First-principles data

Si0.5Ge0.5(100)-(2×1), with one F on each dimer atom, etch step F2(g) → F (on a further Ge) + F (on the site's neighbour Si and a further Ge), with the surface's Si-Ge parted (the first reaction of F2 near the Si-Si back bond of (*Si)2SiF2; once the site has reacted with 1 F2), near the site: one Si that starts bonded to Si at 2.33, Ge at 2.39, Ge at 2.39 and Ge at 2.40 Å, 1.22 nm² cell
functional: transition-state theory on HSE06-D3(BJ)//r²SCAN+rVV10
remark: r2SCAN+rVV10 missed its lab check on barriers; another bond may react more easily; one random arrangement of the alloy
log10 of the forward rate per vacant site (s⁻¹) from the gas at a reactant partial pressure of 1 Torr and 25 °C: 0.9
log10 of the forward rate per vacant site (s⁻¹) from the gas at a reactant partial pressure of 1 Torr and 250 °C: 1.9
log10 of the forward rate per vacant site (s⁻¹) from the gas at a reactant partial pressure of 1 Torr and 600 °C: 2.6

4H-SiC(0001) with one H adatom on each top-layer Si, reaction Si-H* + WF6 → Si-WF5* + HF (ligand exchange on a hydrogen-ended surface), simulation cell of area 0.98 nm²
functional: transition-state theory on RPBE//r²SCAN+rVV10
remark: not checked against measurements; a lower path may exist; on the hexagonally stacked one of this polytype's two terraces
log10 of the gas-surface reaction rate per available site (s⁻¹) at a reactant partial pressure of 1 Torr and 100 °C: -48.3
log10 of the gas-surface reaction rate per available site (s⁻¹) at a reactant partial pressure of 1 Torr and 200 °C: -37.7
log10 of the gas-surface reaction rate per available site (s⁻¹) at a reactant partial pressure of 1 Torr and 300 °C: -30.7
log10 of the gas-surface reaction rate per available site (s⁻¹) at a reactant partial pressure of 1 Torr and 400 °C: -25.8

α-cristobalite SiO2(101) surface with a single-silanol density of 4.9 nm⁻², reaction O-Mn(C5H5)* + H2 → O-MnH* + CpH (co-reactant's ligand exchange; following O-H* + MnCp2 → O-Mn(C5H5)* + CpH; the grafted Mn is bonded to one O and one OH of the surface), surface supercell of 1.63 nm²
functional: transition-state theory on HSE06-D3(BJ)//r²SCAN+rVV10
remark: r2SCAN+rVV10 missed its lab check on barriers; a lower path may exist; a second program differs on some of this step's energies; the products lie above the transition state; the reference surface isn't in its lowest form; the reference surface relaxed to a lower form
log10 of the rate in s⁻¹ per unoccupied site for gas-phase reactant at 1 Torr crossing the barrier at 100 °C: -10.2
log10 of the rate in s⁻¹ per unoccupied site for gas-phase reactant at 1 Torr crossing the barrier at 200 °C: -7.3
log10 of the rate in s⁻¹ per unoccupied site for gas-phase reactant at 1 Torr crossing the barrier at 300 °C: -5.4
log10 of the rate in s⁻¹ per unoccupied site for gas-phase reactant at 1 Torr crossing the barrier at 400 °C: -4.0

otherwise bare GaN(11-20), reaction H2(g) + C2H5* → H* + C2H6(g) (exchange with a surface group; the molecule's H atom bonds to the surface group's C atom, and the rest of the molecule stays on the surface) at a surface Ga atom, H on an adjacent N, 1.14 nm² surface cell
functional: transition-state theory on rev-vdW-DF2//r²SCAN+rVV10
remark: not checked against measurements
log10 of the rate in s⁻¹ per unoccupied site for gas-phase reactant at 1 Torr crossing the barrier at 700 °C: -1.8
log10 of the rate in s⁻¹ per unoccupied site for gas-phase reactant at 1 Torr crossing the barrier at 900 °C: -0.9
log10 of the rate in s⁻¹ per unoccupied site for gas-phase reactant at 1 Torr crossing the barrier at 1100 °C: -0.3

otherwise H-covered Ge(001)-2×1, reaction Si2Cl6(g) → Si2Cl5* + Cl* (dissociative adsorption) at the two atoms of one dimer (bare Ge and bare Ge), 2.56 nm² cell
functional: transition-state theory on RPBE//r²SCAN+rVV10
remark: r2SCAN+rVV10 missed its lab check on barriers; a barrierless path may exist
log10 of the rate in s⁻¹ per unoccupied site for gas-phase reactant at 1 Torr crossing the barrier at 300 °C: -8.5
log10 of the rate in s⁻¹ per unoccupied site for gas-phase reactant at 1 Torr crossing the barrier at 400 °C: -7.2
log10 of the rate in s⁻¹ per unoccupied site for gas-phase reactant at 1 Torr crossing the barrier at 500 °C: -6.2

unpassivated Si(111)-2×2 with adatoms and rest atoms, etch step CH2F2(g) → CH2F (on 1 Si) + F (on 1 Si) (CH2F2 breaking its C-F bond), cell area 1.54 nm²
functional: transition-state theory on HSE06-D3(BJ)//r²SCAN+rVV10
remark: not checked against measurements
base-10 logarithm of the forward rate per unoccupied site in s⁻¹, from the gas at 1 Torr, 25 °C: -8.0
base-10 logarithm of the forward rate per unoccupied site in s⁻¹, from the gas at 1 Torr, 250 °C: -3.8
base-10 logarithm of the forward rate per unoccupied site in s⁻¹, from the gas at 1 Torr, 600 °C: -1.3
log10 k_ads→TS (s⁻¹) at 25 °C, adsorbed state as reactant: -1.9
log10 k_ads→TS (s⁻¹) at 250 °C, adsorbed state as reactant: 3.8
log10 k_ads→TS (s⁻¹) at 600 °C, adsorbed state as reactant: 6.9

alpha-Al2O3 (0001) after chlorination, with 5.1 singly coordinated Cl and 5.1 bridging OH per nm², etch step *AlCl + HF(g) → *AlCl-F + H (on 1 O) (HF splitting its H-F bond), in-plane cell area of 1.37 nm²
functional: transition-state theory on r²SCAN+rVV10
remark: not checked against measurements; the saddle may be that of another motion
log10 of the forward rate per vacant site (s⁻¹) from the gas at a reactant partial pressure of 1 Torr and 250 °C: 4.4
log10 of the forward rate per vacant site (s⁻¹) from the gas at a reactant partial pressure of 1 Torr and 600 °C: 3.6
log10 of the elementary-step rate constant in s⁻¹ from the adsorbed state at T = 25 °C: 8.0
log10 of the elementary-step rate constant in s⁻¹ from the adsorbed state at T = 250 °C: 9.9
log10 of the elementary-step rate constant in s⁻¹ from the adsorbed state at T = 600 °C: 10.9